r2SCAN ΔSCF on r2SCAN+rVV10 geometries run on Mo(110) surface with a 1/2 ML (2×1) oxygen overlayer in threefold sites, surface Mo atom (bonded to O and 10 Mo, and to O of the adsorbate; 1.1 Å below the adsorbate-free surface's top heavy atom; one of 2 alike) beside intact adsorbed hexafluoroacetylacetone (enol), at a coverage of 0.89/nm² (remark: its lab check passed, but had no case like this; at best metastable, as a reacted form is lower) finished: Mo 3d5/2 core-level binding energy (CLBE, Fermi-level reference, aligned to one measured peak) = 228.16 eV, molybdenum 3d5/2 core-electron binding energy shift (ΔCEBE) from the same level in the substrate = 0.26 eV, Mo 3d5/2 CLS in the initial-state approximation, relative to the substrate peak = 0.42 eV, final-state (screening) contribution to the Mo 3d5/2 binding energy shift from the substrate line = -0.16 eV